Computed values

Q: What does RPBE give for B impurity at the Σ5 (210)[001] symmetric tilt grain boundary in face-centered cubic Ir (area per solute atom of 0.83 nm²) (remark: the same calculation in r2SCAN missed its lab check)?
A: The solute trapping energy at the most stable trap site relative to an interstitial site in bulk Ir, negative if trapped is -1.69 eV.

Task: estimate the r2SCAN result for C at the Ir/SiO2 coincidence phase boundary, (111) plane of Ir against the O-terminated (0001) plane of α-quartz SiO2 (area per solute 0.83 nm², supercell with 13:4 surface cells, rotation angle 13.9°, in-plane strains in SiO2 of -0.4% and -0.4%) (remark: not checked against measurements; an idealized interface, with no sites tried inside the SiO2; the partner has distorted; a lower, rearranged form isn't counted).
Answer: solute trapping energy at the most stable trap site relative to an interstitial site in bulk Ir, negative if trapped -2.32 eV